formula, symmetry, case, functional, electronic density of states near the Fermi level (within about 0.2 eV) [states/eV per atom]
Ta2NbWC2(11-20) slab, No. 156, 9.3 Å thick film, LDA, 0.703
Zr4NS(100) slab, No. 109, 7.9 Å thick film, LDA, 0.973
AgSb3(10-10) slab, No. 166, 12.1 Å thick film, r²SCAN+D3(BJ), 0.316
BaCaAg2Zn2, P-3m1, "(11-20) surface, 9.3 Å film", r²SCAN+SOC, 0.582